{"compound": "CaNb3O8", "space_group": "P1", "system": "substitutional Zr impurity at the Nb site (Zr_Nb) (site 3 of 3), 1 in 9", "method": "r²SCAN", "density of states within about 0.4 eV of the Fermi level [states/eV per atom]": 0.217}
{"compound": "GaInN3Sc", "space_group": "Cm", "system": "neutral Sc on the Ga site (Sc_Ga) (site 1 of 2), 36-atom cell", "method": "r²SCAN", "mean outward shift of the defect site's first shell of neighbours [Å]": 0.107, "largest shift of a host atom [Å]": 0.138}
{"compound": "GaNaTe2", "space_group": "I-42d", "system": "substitutional Bi impurity at the Te site (Bi_Te), 1 in 16", "method": "r²SCAN", "substitution energy [eV]": 1.8}
{"compound": "As2Se3", "space_group": "C2/m", "system": "Te substituting for As (3-fold site), 8.33% Te", "method": "optB88-vdW", "computed widest gap near the Fermi level [eV]": 0.367, "computed gap between filled and empty levels [eV]": 0.000, "observed": "undoped As2Se3 (amorphous): optical gap 1.76 eV (298 K, Tauc gap)"}
{"compound": "GeO4Sr2", "space_group": "P21/m", "system": "neutral F in an interstitial position (F_i), 28-atom cell", "method": "r²SCAN", "largest shift of a host atom [Å]": 0.761}
{"compound": "ordered In0.5Ga0.5O", "space_group": "R-3m", "system": "(11-20) facet, 6.0 Å film", "method": "GGA-PBEsol", "remark": "doubtful: the gap is so narrow that the bands may be crossed or inverted", "computed smallest direct gap [eV]": 0.104}
{"compound": "CsCl-type PdSc", "system": "substitutional In impurity at the Pd site (In_Pd), 1 in 16", "method": "r²SCAN", "substitution energy [eV]": 1.0}
{"compound": "Au6SiSr", "space_group": "R-3m", "system": "(11-20) facet, 10.1 Å film", "method": "r²SCAN", "density of states within about 0.2 eV of the Fermi level [states/eV per atom]": 0.279}
{"compound": "Heusler AlPd2Sc", "space_group": "Fm-3m", "system": "(110) facet, 8.9 Å film", "method": "r2SCAN+SOC", "work function [eV]": 4.0}
{"compound": "K2CuNiF6", "space_group": "I4/mmm", "system": "Zn substituting for Cu, 1 in 4", "method": "GGA-PBEsol", "lattice constant a [Å]": 5.656, "lattice constant c [Å]": 7.989, "mean distance from the doped site to its 6 nearest neighbours [Å]": 2.014, "change in volume per atom [%]": 0.557}
{"compound": "FOPu", "space_group": "P4/nmm", "method": "GGA-PBEsol", "remark": "doubtful", "density of states within about 0.2 eV of the Fermi level [states/eV per atom]": 1.645, "spin polarisation near the Fermi level [%]": 100}
{"compound": "Ge2Mo3Si4", "space_group": "I4/mmm", "method": "SG4", "formation energy [eV/atom]": -0.5}
{"compound": "ZrMoSe4", "space_group": "Cm", "method": "rVV10", "density of states within about 0.4 eV of the Fermi level [states/eV per atom]": 0.388}
{"compound": "Ba2ScBiO6", "space_group": "R-3", "method": "HISS", "computed widest gap near the Fermi level [eV]": 4.296, "computed gap between filled and empty levels [eV]": 4.296}
{"compound": "orthorhombic CaFeO3", "system": "(100) facet, 5.3 Å film", "method": "r²SCAN", "magnetic moment [μB/atom]": 0.8}
{"compound": "tetragonal LaO4V", "space_group": "I41/amd", "system": "substitutional Al impurity at the vanadium site (Al_V), 1 in 8", "method": "GGA-PBEsol", "substitution energy [eV]": 4.9}
{"compound": "O8Sr2Zr3", "space_group": "C2/m", "system": "(110) facet, 5.6 Å film", "method": "HSE", "computed smallest direct gap [eV]": 5.073}
{"compound": "Ge2Si9Sn", "space_group": "Cm", "system": "substitutional Pb impurity at the Sn site (Pb_Sn), 1 in 4", "method": "r²SCAN", "lattice constant a [Å]": 17.22, "lattice constant b [Å]": 3.939, "lattice constant c [Å]": 7.881, "mean distance from the doped site to its 4 nearest neighbours [Å]": 2.591, "change in volume per atom [%]": 0.302}
{"compound": "Au3Mg2Y3Zn", "space_group": "Amm2", "system": "(010) facet, 13.0 Å film", "method": "BEEF-vdW", "density of states within about 0.2 eV of the Fermi level [states/eV per atom]": 0.852}
{"compound": "C3Si2Ta", "space_group": "P3m1", "system": "(11-20) facet, 8.5 Å film", "method": "DFT-LDA", "work function [eV]": 4.6}
{"compound": "Ni3Pt4W2", "space_group": "C2/m", "method": "PET-OMat-S (machine-learned potential)", "lowest optical phonon at the zone centre (negative if imaginary) [cm⁻¹]": 74.86}
{"compound": "Al4Ni2TiZn", "space_group": "I4/mmm", "system": "substitutional Ta impurity at the Ti site (Ta_Ti), 1 in 4", "method": "r²SCAN", "lattice constant a [Å]": 3.917, "lattice constant c [Å]": 14.11, "mean distance from the doped site to its 12 nearest neighbours [Å]": 2.795, "change in volume per atom [%]": 0.007}
{"compound": "La2RhAl4Ge2", "space_group": "C2/m", "system": "neutral H interstitial, 36-atom cell, from the pure elements", "method": "GGA-PBEsol", "formation energy [eV]": -0.7}
{"compound": "Ti8C6SbAs", "space_group": "P2/m", "method": "PET-MAD-S 1.6 (machine-learned potential)", "formation energy [eV/atom]": -1.0}